Formula, Space group, Case, Functional, Mean atomic volume [Å^3/atom]
Ni12Pr2As7, "P-6, no. 174", -, GGA-PBE, 14.2
GaEuO3, "C2/m, no. 12", +0.8% uniaxial strain along [100], PET-OMat-S (machine-learned potential), 14.4
Ni3CoSi2, "P2_1/m, no. 11", +3.6% biaxial strain in the (001) plane, GGA-PBEsol, 11.0
ZnHgSe2, "R3m, no. 160", -, Stillinger-Weber (force field), 25.3